At the SevenNet-l3i5 (machine-learned potential) level, NbZrC₂ (#129) shows a VRH shear modulus G of 155.7 GPa, a Young's modulus E in the Hill approximation of 386.1 GPa, a C11 of 449.6 GPa, a C12 of 195.5 GPa, a C13 of 95.67 GPa and a C33 of 551.8 GPa. In the lab, Zr0.5Nb0.5C (alloy, Fm-3m) shows a Young's modulus of 451 GPa (before irradiation).